* COOH(ads) on F-precovered Ir(211) with an F areal density of 12.8 × 10^14 cm⁻², simulation cell of 1.09 nm² in the surface plane: RPBE//rev-vdW-DF2 (remark: the same calculation in rev-vdW-DF2 missed its lab check on clean surfaces) formation energy relative to H2O(g), CH4(g) and H2(g) 2.11 eV, ΔΔE_ads vs. clean surface (positive = weaker binding) 0.78 eV
* C-for-Si substitution in the near-interface region of SiO2 on polar-oriented 4H-SiC, 2.1 Å into the amorphous SiO2 from interface 1, the Si face, (0001), of 4H-SiC against SiO2, at a site bonded to 4 O, Fermi level at the VBM of 4H-SiC, against graphite and Si: HISS (remark: one site in one model; includes a wider rearrangement of the stack; not checked against measurements) formation energy (q = 0) 7.03 eV